DFT results

Cs3AcBi2Se6 in C2/m
functional: r²SCAN+rVV10
effective hole mass along a direction 11° from the a axis: 1.3 m_0
b-axis hole effective mass: 1.8 m_0
effective mass of holes at 11° to the ab-plane normal: 6.0 m_0

NaCdCl3 in R-3
functional: r²SCAN+rVV10
hole effective mass mh* in the (001) plane: 3.7 m_0
hole effective mass along c: 11 m_0

BaSeS2 in C2/c
functional: r²SCAN+rVV10
mh at 19° to [001]: 0.53 m_0
hole effective mass at 19° from the normal to the bc plane: 0.87 m_0
b-axis hole effective mass: 6.7 m_0

C10H13N3O6 in P1
functional: r²SCAN+rVV10
mh* at 3° from [1−10]: 2.9 m_0
hole effective mass at 28° from the normal to the bc plane: 44 m_0

K2AcPuO6 in P21/c
functional: r2SCAN
mh* at 14° from [10−1]: 1.8 m_0
mh* at 21° from [101]: 1.9 m_0
b-axis hole effective mass: 2.1 m_0

B4TeO8 in C2/c
functional: r2SCAN
effective mass of holes at 7° to the ab-plane normal: 1.1 m_0
b-axis hole effective mass: 5.9 m_0
effective hole mass along a direction 7° from the a axis: 7.9 m_0

alpha-Gd2S3
functional: r2SCAN
hole effective mass along c: 1.0 m_0
b-axis hole effective mass: 1.1 m_0
hole effective mass along the a axis: 1.2 m_0

Cs2Pm2HfTe6 in C2/m
functional: r²SCAN+rVV10
b-axis hole effective mass: 0.32 m_0
hole effective mass along the a axis: 0.36 m_0
hole effective mass perpendicular to the ab plane: 9.3 m_0